DFT results

- the reaction RuO3(OH)* + H* → RuO3* + H2O* on Ru(10-15): harmonic transition-state theory on rev-vdW-DF2 (remark: this method missed its lab check on barriers; the saddle is only one stage's, and another may be higher; DFT didn't follow the whole path) log10(k_f/s⁻¹) at 200 °C, per site at unit coverages 1.9, log10(k_f/s⁻¹) at 300 °C, per site at unit coverages 3.9, log10(k_f/s⁻¹) at 400 °C, per site at unit coverages 5.4, log10 of the reverse rate constant in s⁻¹ at 300 °C, per site at unit coverages 4.9
- cyclo[C(CHC)CHCHCHCHCH]* + * → cyclo[C(CC)CHCHCHCHCH]* + H* over Mo(111): harmonic transition-state theory on RPBE//rev-vdW-DF2 log10 of the forward rate constant in s⁻¹ at 200 °C 3.1, log10 of the forward rate constant in s⁻¹ at 300 °C 5.0, log10 of the forward rate constant in s⁻¹ at 400 °C 6.3, log10 of the reverse rate constant in s⁻¹ at 300 °C, per site at unit coverages 3.2